Tb6Er2YSc3 (C2/m) was studied in DFT-r2SCAN, where its Tb–Sc nearest-neighbor distance equals 3.41 Å, its nearest-neighbour spacing d(Er–Er) equals 3.51 Å and its Er–Y nearest-neighbor distance equals 3.51 Å. The (101) surface of Ti2Mo2Ru (I4/mmm) (ending in Ti over Mo) was studied in DFT-r2SCAN, where its mean in-plane tensile surface stress equals 2.6 N/m. Within r2SCAN+rVV10, an orthorhombic La$_5$Si$_2$Bi$_2$(001) slab (Cmce) (2 La termination above Si) is found to have a sphere-integrated magnetic moment of the topmost lanthanum atoms of 0.15 μ_B. Within DFT-HSE06, the Ti$_\text{Hf}$–Si$_\text{Hf}$ complex in monoclinic hafnium dioxide (remark: some electrons of Si_Hf–Ti_Hf(-3) may be the host's own) is found to have a (2-/3-) triple acceptor level above the valence band of 5.26 eV and a (2-/3-) triple acceptor level below the conduction band of 0.43 eV. Within DFT-r2SCAN, the (101) surface of BaMn2As2 (I4/mmm) (ending in half a plane of Ba over Mn) is found to have a γ$_{surf}$ of 0.88 J/m2. The Vac$_\text{S}$ defect in tetragonal Bi$_3$O$_2$S$_3$ (I4/mmm) (Wyck. 4e, frac. coords 0 0 0.48, defect's lowest-energy growth limit) was studied in r2SCAN+rVV10 with HSE06 band edges, where its formation energy (E$_F$ = E$_g$/2) equals 0.30 eV. Within DFT-HSE06, a monoclinic CuInTeS(010) slab (Cc) (InTe termination above S, from the bulk band edges) is found to have a CBM depth below vacuum of 4.28 eV. Within DFT-r2SCAN, orthorhombic Y$_3$GaO$_6$ (yttrium gallium oxide) (Cmc2$_1$) is found to have a ΔE$_{hull}$ of 1 meV per atom, a cohesive energy (E$_{coh}$) of 6.67 eV per atom and a mass density of 5.42 g/cm3. The Nb$_\text{Zr}$–Mg$_\text{Zr}$ complex in monoclinic zirconium oxide (P2$_1$/c) was studied in DFT-r2SCAN, where its binding energy of the complex (Mg$_\text{Zr}^{2-}$ + Nb$_\text{Zr}^{+}$ -> (Mg$_\text{Zr}$–Nb$_\text{Zr}$)$^{-}$, positive means attraction) equals 0.53 eV, its binding energy of the complex (Mg$_\text{Zr}^{2-}$ + Nb$_\text{Zr}^{0}$ -> (Mg$_\text{Zr}$–Nb$_\text{Zr}$)$^{2-}$, positive means attraction) equals 0.11 eV and its binding energy of the complex (Mg$_\text{Zr}^{2-}$ + Nb$_\text{Zr}^{-}$ -> (Mg$_\text{Zr}$–Nb$_\text{Zr}$)$^{3-}$, positive means attraction) equals -0.27 eV. an orthorhombic K$_2$Na$_3$SiP$_3$(001) slab (Pnma) (Na termination above P) was studied in r2SCAN+rVV10, where its calculated energy gap at the surface equals 0.88 eV. Within DFT-r2SCAN, a neutral Ge vacancy in SrGeO3 (P-1) (site 2i at 0.0 0.5 0.75, Ge-rich) is found to have a formation energy of the unrelaxed defect of 11.74 eV and a Δμ$_{tot}$ of 2 μ_B. Within r2SCAN+rVV10, the (101) surface plane of tetragonal La$_7$GaBi$_2$N$_2$ (lanthanum gallium bismuth nitride) (I4/mmm) (half a plane of Ga termination above La) is found to have an out-of-plane displacement of outer gallium atoms (positive away from the slab centre) of -0.53 Å. Within r2SCAN+rVV10 with HSE06 band edges, the Tb$_\text{Cd}$ defect in orthorhombic Cd$_3$TeS$_2$ (Fdd2) (Wyckoff site 16b, x = 0.0, y = 0.24, z = 0, growth conditions minimizing the defect formation energy) is found to have a formation energy at the VBM for charge state +1 of -0.09 eV and a formation energy at the VBM for charge state 0 of 1.56 eV. The Al$_\text{Ge}$ defect in monoclinic Be$_2$Ge$_2$As$_3$P (C2) was studied in r2SCAN with HSE06 band edges, where its (0/-) acceptor level above the valence band equals 0.04 eV and its (0/-) acceptor level below the conduction band equals 1.29 eV. Within DD-RSH-CAM, the O$_\text{i}$ defect in monoclinic samarium iodate (P2$_1$/c) (remark: 4f levels left out) is found to have a (2+/0) transition level above the valence band of 2.74 eV, a (2+/0) transition level below the conduction band of 3.72 eV, a (0/-) acceptor level above the valence band of 3.52 eV, a (0/-) acceptor level below the conduction band of 2.94 eV, a (-/2-) double acceptor level above the valence band of 4.12 eV and a (-/2-) double acceptor level below the conduction band of 2.34 eV. Within r2SCAN+rVV10 with HSE06 band edges, the F$_\text{O}$ defect in triclinic ZnC$_6$H$_2$O$_4$N$_2$·2H$_2$O (P$\bar{1}$) (Wyckoff 2i, x = 0.44, y = 0.29, z = 0.13, at equilibrium with the decomposition phases) (remark: further charges may be stable) is found to have a formation energy at the VBM for charge state +1 of -1.97 eV. Within r2SCAN+rVV10 with HSE06 band edges, Li on Cd's site in MgCdTe2 (R3m) (in the growth that favours it most) is found to have a formation energy at the VBM for charge state +1 of 1.32 eV, a formation energy at the VBM for charge state 0 of 1.22 eV and a formation energy at the VBM for charge state -1 of 1.33 eV. The (101) surface of PdSi3P4 (I-42m) (ending in half a plane of Pd over P) was studied in DFT-r2SCAN, where its out-of-plane displacement of outer palladium atoms (positive away from the slab centre) equals -1.35 Å. A random alloy of Al0.633Ga0.367N (P63mc) was studied in DFT-r2SCAN, where its average Al–N nearest-neighbor distance equals 1.89 Å and its average Ga–N nearest-neighbor distance equals 1.94 Å. Within r2SCAN+rVV10, monoclinic CsAg$_3$Se$_2$ (cesium silver selenide) (C2/m) is found to have a calculated lowest direct bandgap of 0.48 eV. Within r2SCAN+rVV10 with HSE06 band edges, the Cd$_\text{i}$ defect in hexagonal cadmium selenide (P6$_3$mc) (optimal growth conditions for forming the defect) (remark: further charges may be stable) is found to have a formation energy at the VBM for charge state +2 of -1.04 eV, a formation energy at the VBM for charge state +1 of 0.44 eV and a formation energy at the VBM for charge state 0 of 1.98 eV. The (11-20) surface of SrTiO3 (R-3c) (ending in 2 O over O, from the bulk band edges) was studied in DFT-r2SCAN, where its CBM depth below vacuum equals 4.12 eV. Experimentally, SrTiO3 (Pm-3m) has an electron affinity of 3.9 eV. Within r2SCAN+rVV10 with HSE06 band edges, F on Te's site in Sc2TeS2 (Immm) (remark: further charges may be stable) is found to have a (+/0) donor level above the valence band of 1.50 eV and a (+/0) donor level below the conduction band of 0.03 eV. Within r2SCAN+rVV10 with HSE06 band edges, the Bi$_\text{i}$ defect in stibnite-type bismuth trisulfide is found to have a ZPL for capture of a valence-band hole (initial charge state +1) of 1.08 eV, a d$_{FC}$ (hole capture, initial charge state +1) of 0.27 eV, an average vibrational quantum for hole capture by a center of charge +1 of 21 meV, a lower bound on the Huang–Rhys factor S for hole capture in charge state +1 of 12.9, a classical NMP hole-capture barrier (initial charge state +1) of 0.61 eV and a peak emission energy E$_{em}$ for hole capture at charge +1 (if radiative) of 0.81 eV.